1. MnFe3Co3Pt (space group Pm), 2 + 2 superlattice: DFT (PBEsol) average distance between Fe and its 8 nearest neighbours 2.472 Å, average distance between Co and its 8 nearest neighbours 2.468 Å
2. Sc6Ru4FeCo (space group Pmma), 2 + 2 superlattice: DFT (PBEsol) average distance between Fe and its 8 nearest neighbours 2.743 Å
3. Ti2FeCoNi2GaAl (space group Pmm2), 1 + 1 superlattice: DFT (PBEsol) average distance between Fe and its 8 nearest neighbours 2.506 Å